DFT results

Crystal; Space group; Case; Functional; Result; measured
diamond cubic silicon; -; -; hybrid DFT (HSE06); calculated E_g^dir 3.316 eV; smallest direct gap 3.4 eV (300 K)
zinc silicon nitride; P3m1; +0.5% uniaxial strain along [0001]; HSE06@PBE; calculated band gap 2.21 eV; -